DFT results

With DFT (PBEsol), we obtain for neutral V_N (next to 3 In and 3 Sc) in Sc2InAlN4 [R-3m, #166] (32-atom cell) a mean outward relaxation of the nearest neighbours around the defect of 0.019 Å and a largest displacement of a host atom of 0.069 Å. Calculations on the (10-10) face of ZnO (zinc oxide) (11.2 Å film) with r2SCAN meta-GGA (remark: doubtful: it includes the strain energy of another functional's geometry) yield an E_surf of 1.13 J/m^2. Calculations on Si_Ga in GaAl2N3 [P3m1, #156] (1 in 4) with DFT (PBEsol) yield a unit cell dimension a of 3.107 Å, a unit-cell parameter c of 7.595 Å, an average bond length at the dopant site (4 nearest neighbors) of 1.783 Å and a ΔV/V (per-atom volumes) of -1.773 %. Calculations on HfTiO4 (hafnium titanate) [Pc, #7] with PET-OMat-S (machine-learned potential) yield a cell volume per atom of 11.0 Å³/atom. Calculations on the (11-20) face of MoP (molybdenum phosphide) [P-6m2, #187] (9.7 Å film) with DFT-LDA yield an electronic DOS in a window of about ±0.2 eV centered on the Fermi energy of 0.913 states/eV per atom. With DFT-LDA, we obtain for O substituting for C (site 1 of 3) in Ti6C5N [C2/m] (1 in 15) an electronic DOS in a window of about ±0.4 eV centered on the Fermi energy of 0.239 states/eV per atom. Calculations on the (010) surface of Hf2CN [Pmmn] (4.6 Å film) with DFT (PBE) yield an electronic DOS in a window of about ±0.2 eV centered on the Fermi energy of 0.360 states/eV per atom. Calculations on 3R-tantalum disulfide with DFT-LDA (remark: doubtful: it includes the strain energy of another functional's geometry) yield a formation energy per atom of -1.23 eV atom⁻¹. In experiments on TaS2 (phase not stated), the formation enthalpy is -354 kJ/mol (298.15 K). With rev-vdW-DF2, we obtain for PtPBr [P3m1] an electronic DOS in a window of about ±0.4 eV centered on the Fermi energy of 0.180 states/eV per atom. Calculations on neutral V_S (site 4 of 4) in WMo3S8 [Pmm2, #25] (24-atom cell, from the pure elements) with PBE+D3(BJ) yield a defect formation energy of 3.34 eV. With DFT (PBEsol), we obtain for neutral H_i in Pt (platinum) (27-atom cell) (remark: doubtful: the result may have an error that comes from the set-up or the analysis) an electronic DOS in a window of about ±0.4 eV centered on the Fermi energy of 1.414 states/eV per atom. With optB88-vdW, we obtain for Ga2AlSb3 [Imm2, #44] (remark: doubtful: it includes the strain energy of another functional's geometry) a formation energy per atom of -0.18 eV atom⁻¹.